r²SCAN+rVV10 shifted to the HSE06 gap gives monoclinic Na3HoEr2Te6 (space group C2/m) (remark: 4f levels left out) a calculated onset above band gap of 1.15 eV, an onset of direct absorption at 10 per μm of 3.04 eV, a direct absorption at 589 nm of 0.00 per μm and an efficiency of an ideal solar cell 0.5 μm thick by direct absorption of 2.9 %.
r²SCAN+rVV10 shifted to the HSE06 gap gives triclinic KCu2TeCl8 (space group P-1) a refractive index at 589 nm (at 17° from b) of 1.90, a refractive index at 589 nm (at 34° from c) of 2.03 and a refractive index at 589 nm (at 10° from a) of 2.18.
r2SCAN predicts that monoclinic MgSc2Nb3N6 (space group C2/m) has an energy of formation of -1.6 eV/atom.
r²SCAN with spin–orbit coupling gives tetragonal barium indate (space group I-42m) a valence spin splitting of 7 meV, a valence spin splitting coefficient α of 0.10 eV Å and a conduction spin splitting of 0.00 meV.
r2SCAN gives rhombohedral Mn3Sn2 (space group R-3m) a mean Bader basin volume (Mn) of 14.0 Å³ and a mean Bader basin volume (Sn) of 26.1 Å³.
r2SCAN gives monoclinic Na2Ga2O2SeS (space group Pm) a mean electron mass of 0.29 m_e.
r²SCAN+rVV10 gives triclinic C18H18CoN4O6 (space group P-1) an elastic constant (C24) of -2.7 GPa, an elastic constant (C25) of -0.2 GPa, an elastic constant (C26) of 16.7 GPa, an elastic constant (C34) of -4.6 GPa, an elastic constant (C35) of -3.9 GPa and an elastic constant (C36) of -6.2 GPa.
r2SCAN predicts that rhombohedral Ti2Ir3In2 (space group R-3m) has a states at the Fermi level per eV per atom of its element (Ti 3d) of 0.44, a states at the Fermi level per eV per atom of its element (Ir 5d) of 0.22, a states at the Fermi level per eV per atom of its element (In 5s) of 0.045 and a states at the Fermi level per eV per atom of its element (In 5p) of 0.21.